## Ge, F interstitial
r2SCAN results
ε(+/-) − Ev: -0.09 eV

## Sr2GaTaO6 in I4/m, (001) surface, ending in Sr2O2 over GaTaO4, from the bulk band edges
HSE06 results
VBM depth below vacuum: 4.96 eV

## tetragonal Ag2 Be1 Se4 Si1 in I-4, Si antisite on the Se site
r2SCAN with HSE06 band edges results
remark: further charges may be stable
emission linewidth at 300 K for hole capture by the -1 charge state: 0.24 eV

## monoclinic As2 Ba1 In2 in P2/m
r2SCAN+rVV10 results
ΔHf: -0.81 eV atom⁻¹

## MgSnP2 in I-42d, (101) surface, ending in half a plane of P over Mg, P and Sn
r2SCAN results
mean surface energy γ: 0.88 J/m^2
depth of empty surface states below the conduction band minimum: 0.61 eV
average of the principal surface stresses (mean of both faces, tension positive): 2.0 N/m

## chalcopyrite CuBS2, Ho replacing Cu, optimal growth conditions for forming the defect
r2SCAN with HSE06 band edges results
remark: further charges may be stable
defect formation energy ΔHD,q (q = +2, EF = EV): 2.20 eV
defect formation energy ΔHD,q (q = +1, EF = EV): 4.06 eV
defect formation energy ΔHD,q (q = 0, EF = EV): 5.85 eV

## hexagonal Al1 Be1 La3 S7 in P63, Zr replacing La, optimal growth conditions for forming the defect
r2SCAN with HSE06 band edges results
defect formation energy ΔHD,q (q = +1, EF = EV): -0.64 eV
defect formation energy ΔHD,q (q = 0, EF = EV): 1.51 eV
defect formation energy ΔHD,q (q = -1, EF = EV): 4.28 eV

## monoclinic Hf1 Se3 in P21/m
r2SCAN+rVV10 results
shortest Se–Se distance: 2.36 Å
Hf–Se nearest-neighbor distance: 2.71 Å